1. tetragonal ordered InP<sub>0.2</sub>As<sub>0.8</sub> (space group I-4m2), +2.4% biaxial strain in the (001) plane: DFT-PBEsol energy relative to the unstrained cell 7.041 meV/atom, mean in-plane stress, positive in tension 1.679 GPa